Calculated properties

Crystal & Symmetry & Theory & E$_f$ [eV atom⁻¹] & lab value \\
\hline
Sr2As2O7 & C2/m & r2SCAN+rVV10 & -2.28 & - \\
titanium(III) oxide & Immm, no. 71 & PBEsol & -3.02 & Ti2O3 (R-3c): formation enthalpy -1520.8 kJ/mol (298 K) \\
ordered Ba$_{0.2}$Sr$_{0.8}$S & R$\bar{3}$m, no. 166 & r2SCANh & -2.48 & - \\
Ta$_3$WB$_3$ & Cmcm, no. 63 & PBE & -0.59 & - \\
LaBiOS$_2$ & P4/nmm, no. 129 & optB86b-vdW & -1.88 & - \\
Ag$_3$Co$_2$F$_7$ & C2/m, no. 12 & r2SCAN+U & -1.74 & - \\
NbI$_2$Cl$_2$ & Immm, no. 71 & r2SCAN+rVV10 & -1.03 & - \\
Zr$_2$VCo$_3$ & R$\bar{3}$m, no. 166 & r2SCAN & -0.21 & - \\
Ru$_3$IrSi$_2$ & P4/mmm, no. 123 & PBE & -0.37 & - \\
Cr3TeBr6Cl & P3m1 & r2SCAN+rVV10 & -1.03 & - \\
scheelite-type potassium periodate & - & rev-vdW-DF2 & -0.78 & formation enthalpy -467.2 kJ/mol (298 K) \\
Ti$_6$FeSb & P4$_2$/mnm, no. 136 & r2SCAN & -0.18 & - \\